tetragonal MoCu2 (I4/mmm) by PBEsol => ΔE_f 0.17 eV per atom
NaInBiH (P63mc) by r²SCAN => average volume per atom 26.0 Å3/atom
tetragonal K2SCl4I2 (I4/mmm) by PET-OMat-S (machine-learned potential) => average volume per atom 32.4 Å3/atom
rhombohedral Rb2FeSe2O6 (R-3m), lattice fixed to that of K2FeSe2O6 by MACE-MPA-0 (machine-learned potential) => bulk modulus 62 GPa
monoclinic RhPbS (P21/c) by PET-MAD-S 1.6 (machine-learned potential) => lowest zone-center optical phonon frequency (negative if imaginary) 61.34 1/cm
cubic MgMnCuPt (F-43m) by r²SCAN+rVV10 (remark: not the ground state) => net magnetic moment μ 1.07 μ_B/atom
orthorhombic SrMnNiGe2 (F222), chemically ordered, F222 by PET-OMat-S (machine-learned potential) => average volume per atom 18.6 Å3/atom
hexagonal Kr (P63/mmc) by LDA (VWN) => electron effective mass 0.52 m₀ [lab value: Kr (solid, Fm-3m): electron mass 0.5 m_e (from Wannier series of methyl iodide impurity, impurity absorption spectra)]
triclinic S (P-1), external pressure of 1 GPa by PBEsol+D3 (remark: doubtful) => electron effective mass 0.99 m₀
cubic SrTiO3 (Pm-3m), +4.5% shear strain between [001] and [110] by OFR2 => absorption edge at α = 10 μm⁻¹ 2.728 eV, reflectivity at 589 nm 22.19 %, refractive index n (λ = 589 nm) 2.781, Im(ñ) at 589 nm 0.008, refractive index n (λ = 193 nm) 1.839, Im(ñ) at 193 nm 0.739 [lab value: unstrained SrTiO3 (Pm-3m): refractive index 2.409 (single crystal, at 589 nm)]
hexagonal Y3Pd2In3 (P-62m), -1.6% (0001) biaxial strain by PBEsol => DOS within ~0.2 eV of E_F 0.655 states/eV per atom, average in-plane stress (tensile positive) -1.770 GPa
orthorhombic Co2IrNi2Al5 (Amm2) by PET-OMat-S (machine-learned potential) => lowest zone-center optical phonon frequency (negative if imaginary) 53.86 1/cm